Task: estimate the RPBE result for Ge2SiSn5 [R3m, #160] (remark: doubtful: it includes the strain energy of another functional's geometry).
Answer: energy of mixing from GeSi3 and GeSn3 in the R3m structure 38.50 meV/atom